CsCl-type H4NF, applied [110]–[001] shear of +3% by DFT-HSE06 -> lowest optical-branch frequency at the BZ center (negative for an imaginary mode) 200.0 cm⁻¹